BeZn₄S₅ (I4̄m2), ε_biax = +2.4% in the (001) plane, all other strains zero by HISS -> lowest zone-center optical phonon frequency (negative if imaginary) 75.62 cm⁻¹
AgZn2BO4 (I-42m) by SevenNet-0 (machine-learned potential) -> lowest zone-center optical phonon frequency (negative if imaginary) 79.35 cm⁻¹
In₂AlNAs₂ (I4̄m2), under biaxial strain of +1% in the (001) plane by PBEsol -> lowest zone-center optical phonon frequency (negative if imaginary) 61.08 cm⁻¹
Fr₂MoAgBr₆ (Fm3̄m) by r2SCAN -> lowest zone-center optical phonon frequency (negative if imaginary) 35.31 cm⁻¹
ZrAu5Sb (P4/mmm) by PET-MAD-S 1.6 (machine-learned potential) -> lowest zone-center optical phonon frequency (negative if imaginary) 47.53 cm⁻¹
CaNiAgSi₂ (I4̄m2), lattice fixed to that of CaNiCuSi₂ by HSE12s -> lowest zone-center optical phonon frequency (negative if imaginary) 123.1 cm⁻¹
MgYAlPb₂ (P3m1) by PBEsol -> lowest zone-center optical phonon frequency (negative if imaginary) 58.20 cm⁻¹
HgZnTe2 (P3m1) by PET-OMAD-S (machine-learned potential) -> lowest zone-center optical phonon frequency (negative if imaginary) 15.89 cm⁻¹
RbRhTe₂ (R3̄m), lattice fixed to that of KRhTe₂ by r2SCAN -> lowest zone-center optical phonon frequency (negative if imaginary) 74.60 cm⁻¹
In₃IrAu₂ (P4/mmm) by HSE06 -> lowest zone-center optical phonon frequency (negative if imaginary) 17.73 cm⁻¹
Ce2N2Se (P-3m1) by PBEsol+SOC -> lowest zone-center optical phonon frequency (negative if imaginary) 121.1 cm⁻¹
YTiS (P4/nmm) by MACE-MPA-0 (machine-learned potential) -> lowest zone-center optical phonon frequency (negative if imaginary) 76.97 cm⁻¹